Si(OEt)4 adsorbed on α-cristobalite SiO2(101) with 2.4 OSiMe3 and 2.4 OH per nm², coverage 0.61 per nm², intact
functional: r²SCAN+rVV10
remark: one of several forms of this termination
deformation energy of the surface: 0.28 eV
deformation energy of the adsorbate: 0.16 eV
interaction energy of the deformed adsorbate and surface: -1.35 eV
nonlocal dispersion term of the adsorption energy: -0.75 eV